| Formula | Space group | Case | Theory | Remark | Result |
|---|---|---|---|---|---|
| CuNi4Pt5 | No. 123 | - | EAM (force field) | - | lowest q = 0 optical phonon frequency ν_opt (minus sign if imaginary) 40.93 cm-1 |
| Ru2YbSi2 | - | (100) slab, approx. thickness 8 Å, Fe instead of the outermost Ru | r2SCAN meta-GGA | - | electron work function 4.01 eV |
| MoO3 | P1 | neutral O vacancy (site 12 of 12), 32-atom cell | r2SCAN meta-GGA | doubtful | net spin magnetisation per cell 0.375 μ_B; maximum local spin moment 0.109 μ_B |
| Mo2WSSe5 | No. 8 | - | r2SCAN+rVV10 | doubtful | average electron effective mass 0.63 m_e |